- orthorhombic Tl3F5 (space group Pnma): r2SCAN0 static dielectric constant 18.6
- BiInO4 (space group P21/c): r2SCAN lattice thermal conductivity along a at 300 K by the Boltzmann equation in r2SCAN 13.28 W/(m K), lattice thermal conductivity along b at 300 K by the Boltzmann equation in r2SCAN 12.78 W/(m K), lattice thermal conductivity along c at 300 K by the Boltzmann equation in r2SCAN 15.29 W/(m K), free path beyond which half of the heat is carried at 300 K by the Boltzmann equation in r2SCAN 47.1 nm, mean lattice thermal conductivity with one isotope of each element at 300 K by the Boltzmann equation in r2SCAN 14.21 W/(m K), share of the heat-carrying phonons' scattering that is by four-phonon collisions at 300 K by the Boltzmann equation in r2SCAN 7.6 %
- La3Mg4Si4 (space group Immm): r2SCAN width of the hyperbolic range of photon energy 0.00 eV, chroma C* 5, lightness L* 75, redness a* 1, yellowness b* -5, least plasma energy over polarisations 2.17 eV
- hexagonal LiCaPb(10-13) (space group P-6m2): r2SCAN surface energy 0.70 J/m2
- In3SbSe6 (space group C2/m): HSE06 complexity factor of the electrons in HSE06 1.8, electron mass in HSE06, in the lightest direction 0.23 mₑ, electron mass in HSE06, in the heaviest direction 4.28 mₑ, least vertical distance from the electrons' band to the next, near its edge, in HSE06 0.02 eV, assured complexity factor of the electrons in HSE06 1.8, assured density-of-states mass of the electrons in HSE06 0.64 mₑ
- orthorhombic calcium hafnate (space group Cmcm): HSE06 calculated band gap 4.70 eV
- cubic gallium antimonide: Meep, on r2SCAN+rVV10 with the gap of HSE06 wire grid's extinction ratio at 365 nm 36.4 dB, wire grid's transmittance at 365 nm 60 %
- orthorhombic Mg2GaSbN4 (space group Pmn2_1): r2SCAN density 4.79 g/cm³, energy above competing phases 0 meV/atom, cohesive energy 4.06 eV/atom
- tetragonal Ba2S (space group P4/nmm): r2SCAN, from the Fermi surface mean plasma frequency 2.07 eV
- tetragonal magnesium indium telluride (space group I-4): r2SCAN+rVV10 with independent particles and HSE06's gap, where absorption reaches 1 per μm photon energy at which absorption reaches 1 per μm 2.06 eV
- Na2HfSi2O7 (space group P-1): r2SCAN formation energy -3.03 eV/atom
- orthorhombic Ba2WO5 (space group Pnma): r2SCANh, of the electrons alone, at long wavelengths birefringence 0.073, refractive index 2.011
- tetragonal AgZn2GaS4 (space group I-42m): strained cells' levels (r2SCAN, without spin-orbit coupling) holes' deformation potential 1.8 eV
- kesterite Cu2ZnSiTe4(102): r2SCAN+rVV10 (remark: may be polar) surface energy 0.57 J/m2
- orthorhombic InGaS3 (space group Cmc2_1): r2SCAN+rVV10 shear modulus 18 GPa, Young's modulus 48 GPa
- orthorhombic Rh3Te2(130) (space group Cmcm): r2SCAN+rVV10 work function 4.59 eV
- monoclinic CaCrTeO6 (space group Cc): HSE06 free path beyond which half of the heat is carried at 300 K by the Boltzmann equation in HSE06 27.5 nm, share of the heat-carrying phonons' scattering that is by four-phonon collisions at 300 K by the Boltzmann equation in HSE06 2.9 %
- triclinic K5NaNi5(P2O7)4 (space group P1): r2SCAN+U volume 13.1 Å³/atom
- RaAl(BO3)F2 (space group P-62c): r2SCAN bulk modulus 74 GPa
- BaAu2SiSe4 (space group C2221): r2SCAN+rVV10 shear modulus 13 GPa, Young's modulus 35 GPa
- orthorhombic SrCa2Zn4(112) (space group Immm): r2SCAN work function 3.07 eV
- Al5O6(BO3) (space group Cmc21): harmonic phonons in HSE06 (as a correction to r2SCAN's) mean phonon frequency by HSE06 539.5 cm⁻¹, zero-point energy by HSE06 100.3 meV per atom, lowest phonon among the waves that double the cell (negative if imaginary) by HSE06 90 cm⁻¹, highest phonon by HSE06 1456 cm⁻¹
- tetragonal Hf4MoN4 (space group I4/m): r2SCAN redness a* less yellowness b* -5.8
- hexagonal FeInO3(10-10): r2SCAN+U surface energy 1.17 J/m2